compound & space group & method & result \\
\hline
Pd₃MgY₂ & P-3m1, #164 & DFT-r2SCAN & 4d orbital population per Y atom (occupied states) 2.1; occupied Y 4d band center relative to the Fermi level -2.54 eV; 4d orbital population per Pd atom (occupied states) 9.4; occupied Pd 4d band center relative to the Fermi level -3.30 eV \\
CrBa₃O₅ & I4/mcm, #140 & r²SCAN+U & single-crystal elastic constant C11 115 GPa; single-crystal elastic constant C12 45.5 GPa; single-crystal elastic constant C13 64.1 GPa; single-crystal elastic constant C33 130 GPa; single-crystal elastic constant C44 50.6 GPa; single-crystal elastic constant C66 34.8 GPa \\